Simulation summary

Within AM05, TaRh3 in I4/mmm (remark: doubtful: it includes the strain energy of another functional's geometry) is found to have an E_form of -0.6 eV atom⁻¹.

Within r2SCAN meta-GGA, rubidium tetrafluoroaurate in P4/mmm (at 5 GPa) is found to have a density of states N(E) averaged over approximately EF ± 0.2 eV of 0.149 states/eV per atom.

K4Cd4As2BiSb in I4mm (-1.2% biaxial strain in the (110) plane) was studied in DFT (PBEsol), where its volume equals 29 Å^3/atom.

Within r2SCAN+rVV10, C14H10 in P21 (at 2 GPa) is found to have a calculated VBM–CBM gap of 2.9 eV.

Ag2CuF4 in Cmce (-0.5% biaxial strain in the (001) plane) was studied in r2SCAN meta-GGA, where its net spin moment equals 0.1 Bohr magnetons per atom.

TaV2WTe8 in Imm2 (on the lattice of TaNb2WTe8) was studied in rVV10, where its mean NN distance equals 2.771 angstrom and its average distance from the V site to its 6 nearest neighbors equals 2.756 angstrom.

Pt2ZnSi2 in C2/m was studied in vdW-DF2, where its Debye temperature derived from elastic moduli equals 261.6 K.

Within DFT (PBEsol), niobium monotelluride in P63/mmc is found to have a density of states N(E) averaged over approximately EF ± 0.2 eV of 0.485 states/eV per atom and an average electron speed at the Fermi level of 4.009 10⁵ m/s.

Within SevenNet-0 (machine-learned potential), FeCo2Sn in P4/mmm (remark: doubtful: it relaxed to a cell whose proportions differ from the given one's by over 8%) is found to have a single-crystal elastic constant C44 of 72.93 GPa, a Poisson's ratio (Voigt–Reuss–Hill average) of 0.349, an aggregate compressional wave velocity VP of 5.198 km s⁻¹, an isotropic aggregate VS of 2.506 km s⁻¹ and a Debye temperature derived from elastic moduli of 354.4 K.

ordered La4BiTe2Se0.5S0.5 in C2/m was studied in r2SCAN meta-GGA, where its calculated density equals 6.734 g/cm3, its mean NN distance equals 3.129 angstrom, its unit cell dimension a equals 15.73 angstrom, its b lattice parameter equals 9.050 angstrom, its c-axis length equals 9.120 angstrom and its lattice parameter β (conventional cell) equals 125.2 °.

Within LAK, Ca3In2O6 in I4/mmm (remark: doubtful: it includes the strain energy of another functional's geometry) is found to have an E_form of -2.5 eV atom⁻¹.

TiWAs2 in Pmc21 was studied in HSE06 hybrid DFT (remark: doubtful: it includes the strain energy of another functional's geometry), where its E_form equals -0.6 eV atom⁻¹.